Calculated properties

We ran RPBE//rev-vdW-DF2 on the conversion of surface-bound BH3 to surface-bound BH2 and one H adatom on Ru(0001) with acac preadsorbed at an areal density of 2.5 nm⁻² (1.59 nm² cell, acac: acetylacetonate) (remark: any barrier to entering the layer is left out) and found that its TS energy vs. gas-phase reactant is -1.95 eV.

We ran rev-vdW-DF2 on the reaction MoCp(CO)2(NO)* → Mo(cyclo[CCHCHCHCH])(CO)2(NO)* + H* on Mo(110) precovered with 11.4 H per nm² (surface cell area 1.75 nm²) (remark: this method missed its lab check on clean surfaces' barriers; the barrier may be too high, as the path starts above the reactants' lowest state) and found that its TS energy vs. gas-phase reactant is -3.48 eV and its TS energy shift, covered minus clean surface, gas-referenced is 0.66 eV.